Simulation summary

Ba1 Pt1 [Pnma, No. 62] | r2SCAN | net spin moment: 0.0 Bohr magnetons per atom
As1 Ca1 Pt3 [I4mm, No. 107] | r2SCAN | net spin moment: 0.0 Bohr magnetons per atom
H3 Li2 Pt2 [Pmmm, No. 47] | PBEsol | net spin moment: 0.0 Bohr magnetons per atom
B1 Li2 Pt3 [P4_332, No. 212] | r2SCAN | net spin moment: 0.0 Bohr magnetons per atom
N1 O4 Pr1 [Pcca, No. 54] | r²SCAN+rVV10 (remark: 4f moments left out) | net spin moment: 0.0 Bohr magnetons per atom
Li2CdSiS4 [Pmn21] | r²SCAN+rVV10 | net spin moment: 0.0 Bohr magnetons per atom
Br1 O1 Y1 [P4/nmm, No. 129] | r2SCAN | net spin moment: 0.0 Bohr magnetons per atom
S2 Sc1 Y1 [P6_3/mmc, No. 194] | r2SCAN | net spin moment: 0.0 Bohr magnetons per atom
F9 Hg6 Ta1 Te4 [R3, No. 146] | r2SCAN | net spin moment: 0.0 Bohr magnetons per atom
Br1 Cl1 O1 W1 [C2/m, No. 12] | r²SCAN+rVV10 | net spin moment: 0.0 Bohr magnetons per atom
Ba1 Br4 Cd2 I2 [I4/mmm, No. 139] | r²SCAN+rVV10 | net spin moment: 0.0 Bohr magnetons per atom
Al1 C5 Ta4 [I4/m, No. 87] | PBE | net spin moment: 0.0 Bohr magnetons per atom
BrF5 [I4] | r2SCAN | net spin moment: 0.0 Bohr magnetons per atom
Ta2Te [P4/nmm] | optB86b-vdW | net spin moment: 0.0 Bohr magnetons per atom
Cu3Ga3Te2I8 [C222] | HSE06+D3 | net spin moment: 0.0 Bohr magnetons per atom
Cl3 Li1 Ra1 [Pm-3m, No. 221] | r2SCAN | net spin moment: 0.0 Bohr magnetons per atom